Formula  Symmetry  Case  Functional  Electron affinity [eV]
CoF2  Fm-3m  (111) surface, ending in F over Co, from the bulk band edges  r²SCAN+U  3.05